At the transition-state theory on rev-vdW-DF2//r²SCAN+rVV10 (no better than guessing on published processes) level, the initial uptake of MoCl5 after the inhibitor tris(dimethylamino)(methyl)silane (100 Pa; a layer with a one-molecule gap in each cell wherever it stays) on clean W(110) vs. a-Si3N4 bearing 4.3 NH2/nm² and 4.3 NH/nm² (at 10 Pa precursor) (remark: this method missed its lab check on sticking probabilities; first steps on ideal surfaces, not a film's selectivity; one patch of a glass that a learned potential made; the slab has a lower form; this approach missed its lab check on selectivity; uptake on Si3N4 may be too high; uptake on W(110) may be too high) shows a log10(R_W(110)/R_Si3N4) for uptake at 250 °C of 0.0 and a log10(R_W(110)/R_Si3N4) for uptake at 400 °C of 0.5.